crystal  symmetry  theory  remark  bulk modulus [GPa]
PuAl2  P6/mmm  SevenNet-l3i5 (machine-learned potential)  not the ground state  206